Calculated properties

At the RPBE on rescaled rev-vdW-DF2 geometries level, Ru in place of one Nb atom 4.1 Å below the Si-terminated NbSi2(10-12) surface (remark: the same calculation in rev-vdW-DF2 missed its lab check on pure metals) shows a Ru-for-Nb substitution energy vs. solid ruthenium and niobium of 0.67 eV. According to r²SCAN, Zr on C's site in 4H-SiC [P63mc] (on the 2a site with 4 Si neighbours at a mean 1.89 Å) has a Bader charge on Zr for defect charge state q = +4 of 1.34 e, a Bader charge on Zr for defect charge state q = +3 of 1.29 e, a Bader charge on Zr for defect charge state q = +2 of 1.21 e, a Bader charge on Zr for defect charge state q = +1 of 1.05 e, a Bader charge on Zr for defect charge state q = 0 of 0.87 e and a Bader charge on Zr for defect charge state q = -1 of 1.04 e. At the r²SCAN level, an O vacancy with added F near the interface of amorphous HfO2 on amorphous InGaZnO4 (0.8 Å into the amorphous InGaZnO4 from interface 1) (remark: one site in one model; a nearby site is lower; a lower state of another sort isn't counted; includes a wider rearrangement of the stack; a lower structure may be missing; not checked against measurements) shows a dissociation energy for release of a free F atom, EF = E_VBM of a-InGaZnO₄ of 2.59 eV, a F binding energy with EF at midgap of a-InGaZnO₄ (free-atom reference, positive = bound) of 3.34 eV and an E_bind of F (isolated-atom reference, positive = stable against loss of the atom), EF at the amorphous InGaZnO₄ CBM of 4.10 eV. According to PBE0-D3(BJ)//ωB97X-D3(BJ), the protonolysis reaction Ti(CH₃)Cl₃(g) + HCl(g) → TiCl₄(g) + CH₄(g) (remark: the same calculation in ωB97M-V missed its lab check on activation energies) has an enthalpy barrier at 298 K with respect to the free reactants on the singlet potential energy surface of 40.2 kJ mol⁻¹. According to r2SCAN+rVV10, the reaction La* + 3 F* + 3 Hhfac(g) → La vacancy + La(hfac)3(g) + 3 HF(g) at a top La atom (originally bonded to 9 F) on LaF₃(0001) surface (1.33 nm² surface cell) (remark: this method missed its lab check on which materials etch) has a ΔE_rxn per atom removed (overall reaction) of 5.12 eV. At the r2SCAN ΔSCF level, N on O's site in HfZrO4 [Pc] (polar orthorhombic phase, Hf and Zr in alternate (001) planes, charge +1, on the O site with 2 Hf at 2.04 to 2.13 Å and 1 Zr at 2.17 Å, atom: Hf with 6 O at 2.03 to 2.18 Å and 1 N at 2.20 Å, 2.2 Å from the defect) (remark: such values missed their lab check, which had only other elements; the frozen core may make Hf's shifts 10 to 20% too large) shows a Hf 4f XPS chemical shift relative to the defect-free host of -0.15 eV, an initial-state term of ΔEB(Hf 4f) (defective minus perfect crystal) of -0.11 eV and a ΔEB(Hf 4f) due to final-state effects (vs. the pristine host) of -0.04 eV. According to r²SCAN, a Zn atom (bonded to 3 O; to 4 O without the defect; 1.48 Å from the defect) at an O vacancy (charge 0; the missing O was bonded to 4 Zn; nearest metals Zn at 1.5 Å, Zn at 1.8 Å, Zn at 1.9 Å, Zn at 3.2 Å and Zn at 3.3 Å) in amorphous multicomponent oxide with In, Ga and Zn cations in a mole ratio of 1:1:4 (remark: not checked against measurements; a learned potential made the glass; with the core hole its sign may differ) has an initial-state zinc 1s core-electron binding energy minus its mean value in the film without defects of 0.83 eV and an initial-state Zn 1s core-level shift (CLS) from the same atom's binding energy in the pristine structure of 0.63 eV. At the ωB97M-V//ωB97X-D3(BJ) level, the gas-phase dissociative ionization e⁻ + HfCl2(NMe2)2 → HfCl(NMe2)2 + Cl⁺ + 2 e⁻ (remark: not checked against measurements) shows a thermochemical threshold Eth(0 K) of 18.51 eV. According to r2SCAN-D4//ωB97X-D3(BJ), the gas-phase ligand exchange Rh(acac)(cod) + BH3 → RhH(cod) + BH2OC(CH3)(CHC(CH3)(O)) (acac: acetylacetonate, cod: 1,5-cyclooctadiene) (remark: not checked against measurements) has a ΔrH(298 K) of 8.0 kJ mol⁻¹. At the r2SCAN + T-matrix and Boltzmann transport level, a F-on-As substitution in zinc-blende AlAs (1×10²⁰ cm⁻³ neutral defects, fluorine relaxed off-site into a vacancy–interstitial-like configuration) (remark: this method missed its lab check) shows an avg. phonon-defect scattering rate (ΔM only, f = 0.5 THz) of 0.0085 ns⁻¹, an avg. phonon-defect scattering rate (ΔM only, f = 1 THz) of 0.14 ns⁻¹, an avg. phonon-defect scattering rate (ΔM only, f = 1.5 THz) of 0.73 ns⁻¹, an avg. phonon-defect scattering rate (ΔM only, f = 2 THz) of 2.5 ns⁻¹, an avg. phonon-defect scattering rate (ΔM only, f = 3 THz) of 18 ns⁻¹ and an avg. phonon-defect scattering rate (ΔM only, f = 4 THz) of 55 ns⁻¹. At the rev-vdW-DF2 level, P substituting for one Al atom in the outermost atomic layer of Al-terminated Al₃Ti(110) shows a Δz of P from the topmost clean-surface atoms (positive outward) of -0.28 Å, a P displacement from the ideal lattice site of 0.28 Å, a distance from the phosphorus atom to its nearest aluminum neighbor of 2.43 Å, a distance from the phosphorus atom to its nearest titanium neighbor of 2.63 Å, a P Bader charge of -1.76 e and a greatest distance moved by a host atom of 0.09 Å. At the r²SCAN level, an O atom (of a hydroxyl; neighbours Zn at 2.08 Å (which has 5 O), Zn at 2.15 Å (5 O), In at 2.32 Å (6 O); H at 0.966 Å; 0.97 Å from the defect) at interstitial H (charge +1; as a hydroxyl; nearest metals Zn at 2.5 Å, Zn at 2.5 Å, Zn at 2.5 Å, In at 2.6 Å and Zn at 3.1 Å) in amorphous multicomponent oxide with In, Ga and Zn cations in a mole ratio of 1:3:6 (remark: not checked against measurements; a learned potential made the glass; without the cell's charged background, about 0.2 eV higher per unit of positive charge; with the core hole its sign may differ) shows an initial-state oxygen 1s core-electron binding energy minus its mean value in the film without defects of 0.73 eV and an initial-state O 1s core-level shift (CLS) from the same atom's binding energy in the pristine structure of 1.04 eV. According to r²SCAN, HfO₂ (Pca2₁) doped with Ti at 6.25% of the cation sublattice (Hf₃₀Ti₂O₆₄ SQS (one configuration), (001) film, in-plane strain +1% biaxial, single domain, long axis labelled 1, polarization axis labelled 3 with its sense taken from the fluorite parent) (remark: not checked against measurements) has a stiffness matrix element C44 of 89 GPa, a stiffness matrix element C55 of 68 GPa and a stiffness matrix element C66 of 115 GPa. According to PBEsol, cubic CoSi₂ [Fm3̄m] (fluorite structure, [100] tension superimposed on a constant hydrostatic tension of 2 GPa, other stress components relaxed, stress and strain relative to the hydrostatic state) (remark: past the first instability in r2SCAN) has a σ_true at 30% tensile strain of 30.0 GPa, a σ_true at 32.5% tensile strain of 32.1 GPa, a σ_true at 35% tensile strain of 33.9 GPa, a σ_true at 37.5% tensile strain of 35.3 GPa, a σ_true at 40% tensile strain of 36.4 GPa and a σ_true at 42.5% tensile strain of 37.3 GPa. At the transition-state theory on ωB97M-V//PBE0-D3(BJ) level, the gas-phase reaction GaH2(NEtMe) → GaH + HNEtMe (remark: not checked against measurements) shows a log10 k_uni (s⁻¹) in the high-pressure limit at 200 °C of -14.9, a log10 k_uni (s⁻¹) in the high-pressure limit at 300 °C of -10.0 and a log10 k_uni (s⁻¹) in the high-pressure limit at 400 °C of -6.5. According to optB88-vdW//rev-vdW-DF2, the reaction IrO(cod)* → Ir(cod)* + O* on Ir(111) (cod: 1,5-cyclooctadiene) (remark: the same calculation in rev-vdW-DF2 missed its lab check) has an intrinsic activation energy of the surface step, from the adsorbed reactant of 0.07 eV. According to HSE06, a Ni-on-Y substitution in cubic Y₂O₃ (ground-state configuration in each charge state) (remark: the supercell may bias an open shell's anisotropy; not checked against measurements) has a lowest eigenvalue of the elastic dipole tensor in charge state 0 (positive for lattice expansion) of -17.6 eV, a P2 (q = 0), elastic dipole tensor eigenvalue with P1 ≤ P2 ≤ P3 (positive for expansion) of -10.7 eV and a largest principal value of the elastic dipole tensor in charge state 0 (positive for lattice expansion) of -8.3 eV. According to r²SCAN, the N-for-O substitution in amorphous In-Ga oxide with 1 In to every 1 Ga (at an O site with original bond lengths of 1.90 and 1.92 Å (Ga–O) and 2.24 Å (In–O), EF at the CBM, relative to ½N₂ and ½O₂) (remark: a learned potential made the glass; not checked against measurements, and a related check on crystals missed; one site in one model; may include the glass's own relaxation) has a defect formation energy, q = -1 of 3.62 eV. According to r2SCAN+rVV10, wurtzite GaN co-doped with Mg (16.7% of cation sites) and Hf (16.7% of cation sites) ((0001) growth plane, +2% biaxial strain, disorder represented by a single quasi-random Ga₃₂Mg₈Hf₈N₄₈ supercell) has an average Bader charge of Ga of 1.64 e, an average Bader charge of Mg of 1.70 e, an average Bader charge of Hf of 2.34 e and an average Bader charge of N of -1.77 e. At the HSE06+rVV10 on r2SCAN+rVV10 geometries level, isolated W atom on a suspended pristine 1H-MoSe₂ monolayer (remark: not checked against measurements; the top is a crossing of two electronic states; a trap on the path costs more to leave; assumes that the spin changes freely) shows a penetration barrier through the sheet from the landing site of 0.21 eV. At the r2SCAN on HSE06 geometries level, a Sb-on-N substitution in wurtzite GaN (charge +2, spin 1, about C1 symmetry, nucleus: N with 4 Ga at 1.90 to 1.98 Å, 3.25 Å from the atom with the most spin, mean of 2 alike) (remark: the ground state is unsure; in a test radical the isotropic part was over 25% off the all-electron value) shows an isotropic ¹⁴N hfcc of 6.61 MHz and a ¹⁴N anisotropic hyperfine constant b (A∥ = a + 2b) of 2.58 MHz. According to CCSD(T)//ωB97X-D3(BJ), the I-loss channel forming SiBrI⁻ in DEA to gaseous SiBrI₂ (remark: not checked against measurements) has a thermochemical threshold Eth(0 K) of -0.22 eV. At the PBE0-D3(BJ)/SMD//B3LYP-D4 with no outer waters level, the aqueous conversion of [Pb(C3H4N2)(H2O)4]²⁺ (roughly square pyramidal, singlet, ligand bound by 1 ring N, protonated at ring N) to [Pb(C3H4N2)(H2O)2]²⁺ (trigonal pyramidal, singlet, ligand bound by 1 ring N, protonated at ring N) (balanced by liquid water; ligand, in any protonation state: pyrazole) (remark: not checked against measurements) shows a standard ΔG at 25 °C of -3.7 kJ mol⁻¹. At the r²SCAN level, Si [Fd-3m] (in tension along [100], other stresses relaxed) shows a σ_true at 1% tensile strain of 1.37 GPa, a σ_true at 2.5% tensile strain of 3.48 GPa, a σ_true at 5% tensile strain of 7.09 GPa, a σ_true at 7.5% tensile strain of 10.7 GPa, a σ_true at 10% tensile strain of 14.4 GPa and a σ_true at 12.5% tensile strain of 17.9 GPa. According to HSE06, P on Si's site next to interstitial H in beta-Si3N4 [P63/m] (in its lowest form at each charge) (remark: the pair may not be bound; not checked against measurements) has a P_min (q = +2, EF at VBM), lowest principal value of the elastic dipole tensor Pij (P > 0 for expansion) of -4.0 eV, an intermediate principal double-force moment of the defect (elastic dipole, positive = expansive), charge +2, Fermi level at the top of the valence band of -0.5 eV and a highest principal component of the elastic dipole tensor, P_max (charge state +2, Fermi level at the valence band maximum, positive for expansion of the host) of 1.2 eV. At the r²SCAN level, cation-codoped polar orthorhombic Hf₀.₅Zr₀.₅O₂ containing Sc (3.12% of cation sites) and P (3.12% of cation sites) (mechanically free, single Hf₁₅Zr₁₅ScPO₆₄ SQS, monodomain, long axis as 1, polarization as 3, sign of P taken from the fluorite reference) (remark: not checked against measurements) shows a stiffness matrix element C11 of 326 GPa, a stiffness matrix element C22 of 368 GPa, a stiffness matrix element C33 of 367 GPa, a stiffness matrix element C23 of 130 GPa, a stiffness matrix element C13 of 102 GPa and a stiffness matrix element C12 of 126 GPa. At the RPBE//rev-vdW-DF2 level, the transfer of one hydrogen atom from NH₃* to the surface, leaving NH₂*, on Rh(111) initially covered with 1.9 Cp rings/nm² (surface cell area 1.57 nm²) (remark: not checked against measurements) shows a reaction energy for separately adsorbed reactants and products of 0.21 eV. According to rev-vdW-DF2//r2SCAN+rVV10, the reaction HBr(g) → HBr(surface, split or whole) on initially bare amorphous InGaZnO4, after adsorbing 6.0 HBr per nm² (1.16 nm² cell) (remark: not checked against measurements; a rebuilt layer, which a real surface needn't reach; one patch of a glass that a learned potential made) has a mean reaction energy between zero coverage and this coverage of -1.86 eV and an average reaction energy from 3.4 per nm² to this coverage of -1.30 eV. At the rev-vdW-DF2 level, *WOCl₃ → *WOCl₂ + *Cl over W(110) (remark: this method puts whole depositions too far uphill) shows a reaction energy for separately adsorbed reactants and products of -0.37 eV. At the ωB97M-V//ωB97X-D3(BJ) level, the gas-phase dissociative ionization e⁻ + GaH2(NH3) → GaH(NH3)⁺ + H + 2 e⁻ (remark: not checked against measurements) shows a thermochemical threshold Eth(0 K) of 8.93 eV. According to r2SCAN+rVV10//rev-vdW-DF2, CHNH on the Al-terminated (100) surface of RuAl (remark: the same calculation in rev-vdW-DF2 missed its lab check) has an energy of formation from CH₄(g), NH₃(g) and H₂(g) of 1.48 eV. According to rev-vdW-DF2//r2SCAN+rVV10, the reaction [C4H10O3P]* + Mo(PhEt)2 → [C4H10O3P]Mo(PhEt)* + PhEt (Mo(PhEt)2 = bis(ethylbenzene)molybdenum) at a full inhibitor layer of butylphosphonic acid (bound by BuPO3H2 + OH* → PC4H10O3* + H2O; 5.4 per nm²) on a-Al₂O₃ with an OH site density of 7.2 sites/nm² (1.11 nm² supercell) (remark: not checked against measurements; from a constrained structure, not a true saddle; one patch of a glass that a learned potential made; the constraint may raise the top; the reference layer relaxed to a lower form; the slab has a lower form) has an energy of the transition state with respect to the separated reactants of 3.42 eV.